| crystal | symmetry | functional | result |
|---|---|---|---|
| La₅Bi₂O₁₂ | C2/m | r2SCAN | single-crystal elastic constant C11 198 GPa; single-crystal elastic constant C12 80.3 GPa; single-crystal elastic constant C13 88.2 GPa; single-crystal elastic constant C22 219 GPa; single-crystal elastic constant C23 82.0 GPa; single-crystal elastic constant C33 174 GPa |
| La₂Pd₆GeB | R3̄m | r2SCAN | single-crystal elastic constant C11 180 GPa; single-crystal elastic constant C12 96.8 GPa; single-crystal elastic constant C13 98.8 GPa; single-crystal elastic constant C33 159 GPa; single-crystal elastic constant C44 41.1 GPa; single-crystal elastic constant C14 -12.1 GPa |
| V3Sn | Pm-3n | r2SCAN | single-crystal elastic constant C11 246 GPa; single-crystal elastic constant C12 52.7 GPa; single-crystal elastic constant C44 62.3 GPa |
| In₂Sn | I4/mmm | r2SCAN | single-crystal elastic constant C11 64.6 GPa; single-crystal elastic constant C12 25.2 GPa; single-crystal elastic constant C13 39.9 GPa; single-crystal elastic constant C33 45.3 GPa; single-crystal elastic constant C44 3.3 GPa; single-crystal elastic constant C66 1.5 GPa |